We ran RPBE on rescaled r2SCAN geometries on an interstitial carbon atom paired with a substitutional phosphorus atom on the copper site in cubic Cu (copper) (space group Fm-3m, #225) (cell with 108 lattice sites, defect–defect distance 4.04 Å, 1 bridging host atom, C 6-fold coordinated to Cu) (remark: not checked against measurements; may not be converged with the k-mesh) and found that its binding energy (positive for attraction) is 0.002 eV.

We ran r2SCAN+rVV10 on an Ca atom adsorbed on free-standing graphene containing a divacancy with 4 N-for-C substitutions around its edge (remark: this method missed its lab check) and found that its binding energy at the most stable site, relative to the free atom (positive = bound) is 6.60 eV, its relative energy of the permeation transition state (reference: isolated atom) is -4.46 eV, its energy relative to bulk Ca at its deepest site is -4.37 eV, its energy at the through-sheet saddle point with respect to bulk calcium is -2.22 eV, its most favourable site energy, adatom on the perfect sheet taken as zero is -5.41 eV and its energy at the top of the pass-through path measured from the adatom state on the pristine monolayer is -3.26 eV.

We ran rev-vdW-DF2 on single Mg atom on unsupported 1H-phase TaS₂ monolayer with one Ta atom removed (remark: the same calculation in r2SCAN+rVV10 missed its lab check) and found that its binding energy at the most stable site, relative to the free atom (positive = bound) is 4.80 eV, its energy relative to bulk Mg at its deepest site is -3.43 eV and its most favourable site energy, adatom on the perfect sheet taken as zero is -2.30 eV.

We ran RPBE on rescaled r2SCAN geometries on the O-O pair (interstitial O) in Ru (space group P63/mmc) (96-site supercell, 2.15 Å apart, sharing 2 host neighbours, each O beside 4 Ru) (remark: not checked against measurements; the interaction reaches far, so further shells and periodic images may matter) and found that its binding energy (positive for attraction) is -0.120 eV.

When Zn adatom on a free-standing 1H-WS₂ monolayer with a nearest-neighbour S divacancy in the top layer is calculated with RPBE on r2SCAN+rVV10 geometries (remark: the same calculation in r2SCAN+rVV10 missed its lab check), the binding energy at the most stable site, relative to the free atom (positive = bound) is -0.40 eV, the relative energy of the permeation transition state (reference: isolated atom) is 4.40 eV, the most favourable site energy, adatom on the perfect sheet taken as zero is 0.28 eV and the energy at the top of the pass-through path measured from the adatom state on the pristine monolayer is 4.27 eV.

We ran r2SCAN+rVV10 on one Zr atom on free-standing monolayer 1H-MoS2 with a vacancy of one Mo and three of its S neighbours (cut from the upper face) (remark: this method missed its lab check) and found that its binding energy at the most stable site, relative to the free atom (positive = bound) is 8.27 eV, its energy relative to bulk Zr at its deepest site is -2.31 eV and its most favourable site energy, adatom on the perfect sheet taken as zero is -5.31 eV.

When one Al atom on a free-standing octahedral (1T) HfS₂ monolayer missing one S atom from its upper face is calculated with HSE06+rVV10 on r2SCAN+rVV10 geometries (remark: the same calculation in r2SCAN+rVV10 missed its lab check), the binding energy at the most stable site, relative to the free atom (positive = bound) is 2.71 eV, the relative energy of the permeation transition state (reference: isolated atom) is -0.37 eV, the most favourable site energy, adatom on the perfect sheet taken as zero is -0.35 eV and the energy at the top of the pass-through path measured from the adatom state on the pristine monolayer is 1.99 eV.

When single Ti atom on freestanding graphene with a divacancy whose 4 edge carbons each bind a single H is calculated with HSE06+rVV10 on r2SCAN+rVV10 geometries (remark: the same calculation in r2SCAN+rVV10 missed its lab check), the binding energy at the most stable site, relative to the free atom (positive = bound) is 2.13 eV, the relative energy of the permeation transition state (reference: isolated atom) is -1.70 eV, the most favourable site energy, adatom on the perfect sheet taken as zero is -0.79 eV and the energy at the top of the pass-through path measured from the adatom state on the pristine monolayer is -0.36 eV.